Calculations on the band of the bend of OH bonded to In and Si (one mode per cell) at the reacting site after the step O-SiMe3* + InMe3 → O-InMe2* + SiMe4 (earlier: SiMe3(NMe2) binds at O-H and loses NMe2 as HNMe2) on hydroxylated α-cristobalite SiO₂(101) (single silanols, 4.9 OH/nm²) (lateral cell size 1.6 nm²) with rev-vdW-DF2 (remark: such values missed their lab check in r2SCAN+rVV10; the product may have lower forms) yield a harmonic vibrational frequency of 1071 cm^-1. With r²SCAN, we obtain for a Ga atom (bonded to 4 O; 3.47 Å from the defect) at an O vacancy with one H 3.5 Å away (charge -1; as H on metal; the missing O was bonded to 1 In and 3 Zn; the metals nearest to the vacant site are In at 1.6 Å, In at 1.8 Å, Zn at 2.0 Å, Zn at 3.6 Å and In at 3.9 Å) in amorphous InGaZnO₄ quenched at 270 K/ps (remark: such values missed their lab check; a learned potential made the glass; metals trap two of the electrons, and in HSE06 such forms are almost never as stable as charge +1; includes a lasting rearrangement of the glass) a C_Q(⁷¹Ga) of -10.8 MHz and a quadrupolar asymmetry parameter ηQ of 0.74. With PBEsol (partly with r2SCAN force constants) + T-matrix and Boltzmann transport, we obtain for a Pt atom occupying an Al lattice site (Pt_Al) in sapphire (alumina) (1E20 defects/cm3 of charge -3, Pt relaxes away from the ideal site, no phonon scattering by carriers, direction-averaged) (remark: the same calculation in r2SCAN missed its lab check on dopants that give free carriers; may not be converged in the phonon mesh) a κL (300 K, defect mass perturbation only) of 25.8 W/m-K. With r2SCAN+rVV10//rev-vdW-DF2, we obtain for the reaction cyclo[CCCH2CH2CCCHCH]* → cyclo[CCCH2CHCCCHCH]* + H* on Ir(100) (remark: the same calculation in rev-vdW-DF2 missed its lab check) a barrier height from the adsorbed reactant to the transition state of 0.89 eV. With transition-state theory on rev-vdW-DF2//r2SCAN+rVV10, we obtain for the reaction N2H4(g) + H* → N2H3* + H2(g) (exchange with a surface group; the molecule's H atom bonds to the surface group's H atom, and the rest of the molecule stays on the surface) at a surface Al atom on otherwise uncovered AlN(112̄0) (periodic cell with a 1.07 nm² cross section) (remark: not checked against measurements; the barrier may be largely the molecule's release from another site) a log10 of the number of barrier crossings per second per free site from the gas at 1 Torr and 1350 °C of 4.6, a log10 of the number of barrier crossings per second per free site from the gas at 1 Torr and 1600 °C of 4.3, a base-10 logarithm of the forward reaction rate constant (s⁻¹) from the adsorbed complex at 1100 °C of 9.1, a base-10 logarithm of the forward reaction rate constant (s⁻¹) from the adsorbed complex at 1350 °C of 9.9 and a base-10 logarithm of the forward reaction rate constant (s⁻¹) from the adsorbed complex at 1600 °C of 10.4. Calculations on CH₂CH₂OH on N(CH₃)₂-precovered Mo(110) (4.5 N(CH₃)₂/nm²) (simulation cell of 1.12 nm² in the surface plane) with rev-vdW-DF2 (remark: the layer rearranges into a higher form than its reference, and a lower one may exist) yield an adsorbate net charge from Bader charge analysis of -0.56 e, a work function change upon adsorption, ΔΦ of 0.24 eV and a wavenumber of the stiffest harmonic adsorbate mode of 3652 cm^-1. With r²SCAN, we obtain for a Pt interstitial (Ptᵢ) in zirconium silicate (ZrSiO₄) [I4₁/amd] a Bader charge of the Pt atom in charge state -3 of -1.15 e and a Bader charge of the Pt atom in charge state -4 of -1.71 e. Calculations on a Ga dangling bond (backed by three N) with added Cl (charge +2; 0.1 Å into the amorphous SiO2 from the interface at the Ga face (0001) of GaN; nearest its centre are Cl at 1.3 Å, Ga at 1.3 Å and N at 2.1 Å) in a stack of SiO₂/GaN structure with polar interfaces with PBEsol on HSE06 geometries (remark: atoms' shifts narrowly missed their lab check; one small model of the interface; the passivant doesn't stay bonded at the defect; the defect has rebonded away from its first site) yield a change in initial-state Ga 2p binding energy caused by the defect at one atom 1.3 Å from its centre of 2.17 eV, a change in initial-state N 1s binding energy caused by the defect at one atom 2.1 Å from its centre of 1.46 eV, a change in initial-state O 1s binding energy caused by the defect at one atom 2.2 Å from its centre of 4.14 eV, a change in initial-state N 1s binding energy caused by the defect at one atom 2.4 Å from its centre of 1.48 eV, a change in initial-state O 1s binding energy caused by the defect at one atom 2.5 Å from its centre of 0.86 eV and a change in initial-state Ga 2p binding energy caused by the defect at one atom 2.7 Å from its centre of 1.17 eV. Calculations on a surface Hf atom (bonded to 6 O, and to O of the adsorbate; 1.1 Å below the adsorbate-free surface's top heavy atom) beside reacted HCOOH (split into CHO2 (on Hf) and H (on O)) on pristine monoclinic HfO₂(001) (adsorption density 0.95 nm⁻²) with r2SCAN+rVV10 (remark: the surface is metastable, as it has a lower form; other products may be lower) yield a smallest bond length d(Hf–O) of 1.99 Å, a length of the longest hafnium–oxygen bond of 2.31 Å and a Hf–O bond length to the adsorbate of 2.25 Å. With r2SCAN with a full core hole, we obtain for an O atom (neighbours In at 2.07 Å (which has 6 O), In at 2.08 Å (6 O), In at 2.11 Å (6 O)) in amorphous indium-gallium oxide (1:1 In:Ga) (no defects, quench #7, broadening = 1 eV, energy calibrated to expt. ZnO peak) (remark: such values missed their lab check; a learned potential made the glass) an oxygen K-edge photoabsorption onset (defined by σ reaching 0.25 Mb) of 531.37 eV, a centroid energy of the O K-edge absorption spectrum between 528 and 548 eV of 538.34 eV, an O K-edge XANES peak energy (peak 1 of 3) of 533.1 eV, an energy of the 2nd of 3 peaks in the O K-edge XANES of 537.5 eV and an O K-edge XANES peak position (peak 3 of 3) of 543.1 eV. Calculations on an O atom (bonded to 2 In and 1 Zn; 3.45 Å from the defect) at interstitial H (charge +1; as a hydroxyl; nearest metals In at 2.6 Å, Ga at 2.6 Å, In at 2.7 Å, In at 3.1 Å and In at 3.2 Å) in amorphous mixed oxide of indium, gallium and zinc in the atomic proportions 2:1:3 with r²SCAN (remark: not checked against measurements; a learned potential made the glass; includes a lasting rearrangement of the glass; without the cell's charged background, about 0.2 eV higher per unit of positive charge; with the core hole its sign may differ) yield an O 1s XPS binding energy shift (initial-state approximation) referenced to the mean of all O sites in the defect-free film of -0.33 eV and an initial-state O 1s core-level binding energy shift relative to the same atom in the defect-free structure of 0.03 eV. Calculations on calcium-doped Hf₀.₅Zr₀.₅O₂, monoclinic P21/c polymorph, 6.25% cation-site substitution, 3.12% of O sites vacant as compensation (epitaxially strained to the (111) plane of the polar phase at 0% biaxial strain, in its own lowest-energy orientation, single Hf₁₅Zr₁₅Ca₂O₆₂ SQS) with PBEsol (remark: not checked against measurements; the monoclinic phase is strongly distorted) yield a relative energy (polar Pca2_1 film = 0) of 45.3 meV per formula unit.